Formula; Space group; Case; Method; Remark; Result
ZrSi5Ge6; C222; -; PET-OMat-S (machine-learned potential); -; lowest optical phonon at the zone centre (negative if imaginary) 58.33 cm⁻¹
Cu2InAlS2Se2; P1; at 1.5 GPa; SCAN0; -; computed band gap 2.71 eV
La5As4Bi; I4/mmm; -; DFT (PBEsol); -; "elastic constant C33 161.9 GPa; elastic constant C44 24.98 GPa; Poisson's ratio (Hill average) 0.257; longitudinal speed of sound in a polycrystal 4.194 km/s; transverse speed of sound in a polycrystal 2.398 km/s; elastic Debye temperature 255.7 K"
MgHgCd2Te4; R3m; -; DFT (r2SCAN); -; volume 34.9 Å³/atom
YWO4; Cmmm; (010) in-plane biaxial strain of -1.5%; DFT (PBEsol); doubtful; energy relative to the unstrained cell 9.995 meV/atom
GaAlAs2; P-4m2; applied [100]–[001] shear of +3.6%; GFN1-xTB (tight binding); -; "energy relative to the unstrained cell 3.439 meV/atom; shear stress 1.342 GPa"
Co5Ni; Cmmm; +1.6% [100] uniaxial strain, lateral dimensions fixed; SevenNet-0 (machine-learned potential); -; "energy relative to the unstrained cell 1.757 meV/atom; uniaxial stress, positive in tension 3.304 GPa"
Lu3Fe2Co6Ni; R-3m; -; DFT (PBEsol); -; "density of states within about 0.4 eV of the Fermi level 1.254 states/eV per atom; spin polarisation near the Fermi level -43.92 %; largest spin moment on one atom 2.311 μB"
GaAsS4; I-4; -; HISS+SOC; without LO-TO splitting; highest zone-center phonon 444 cm-1
NbCu7; Fm-3m; -; r2SCAN-L; -; "density of states within about 0.2 eV of the Fermi level 0.995 states/eV per atom; largest spin moment on one atom 0.000 μB"
FeB-type manganese monoboride; -; (010) in-plane biaxial strain of -0.75%; PBEsol+DMFT; -; "largest lasting moment of a d shell in the paramagnet 1.211 μB; largest instantaneous moment of a d shell 2.215 μB; mass enhancement of the quasiparticles 2.959"
oxygen; P42/mnm; at 6 GPa; HSE06+D3; -; magnetic moment 1.00 μB/atom
HfNb2Si2C5; R3m; (0001) in-plane biaxial strain of -1.5%; PET-OMAD-S (machine-learned potential); -; "energy relative to the unstrained cell 6.216 meV/atom; mean in-plane stress, positive in tension -5.153 GPa"
FeCoSi; Pnma; -; DFT (r2SCAN); doubtful; volume 11.0 Å³/atom
LaRhAl4Si2; P4/mmm; -; DFT (PBEsol); -; volume 17.9 Å³/atom
B8P6SbAs; Amm2; -3.6% uniaxial strain along [001], other dimensions held; DFT (PBEsol); -; "hole mass (harmonic mean over directions) 0.417 m_e; energy relative to the unstrained cell 16.20 meV/atom; uniaxial stress, positive in tension -11.55 GPa"